DFT results

formula & space group & functional & result \\
\hline
SnGe2Si2 & Cm & PBEsol & lattice constant a 13.45 Å; lattice constant b 4.063 Å; lattice constant c 9.960 Å \\
LiCsS & P6$_3$/mmc & PBE & theoretical band gap 2.21 eV \\